DFT results

TaSSe, sheet by MS2 -> computed band-gap energy 0.00 eV
Ru2RhNiAl4 (R-3m), under uniaxial strain of -3% in the [0001] direction by DFT-PBE -> lattice parameter a 4.236 Å, c-axis length 19.97 Å, theoretical density 7.570 g/cc, mean NN distance 2.472 Å, shortest Rh nearest-neighbour distance 2.497 Å, maximum distance from Rh to its first-shell neighbors 2.590 Å
Cu2Fe4V6O17 (Cm) by PBE+U -> V/N 14.6 A^3/atom
GeF2 (Pnma), +3% uniaxial strain along [010], other dimensions held by vdW-DF (remark: doubtful) -> directional harmonic mean hole mass ⟨1/m_h*⟩⁻¹ 5.334 m0